{"formula": "PtNiAl2", "case": "thin film exposing the (110) face, ≈8-Å-thick layer", "xc": "DFT (r2SCAN)", "remark": "doubtful", "average DOS within approximately ±0.2 eV of the Fermi level [states/eV per atom]": 0.440}
{"formula": "SrAg5In", "case": "thin film exposing the (100) face, ≈7-Å-thick layer", "xc": "DFT (r2SCAN)", "average DOS within approximately ±0.2 eV of the Fermi level [states/eV per atom]": 0.327}